DFT results

crystal & symmetry & case & theory & sphere-integrated magnetisation of the outermost uranium atoms [μB] \\
\hline
PdSnU(11-20) surface & P63/mmc & PdSnU-terminated, with PdSnU beneath & r2SCAN & 2.71 \\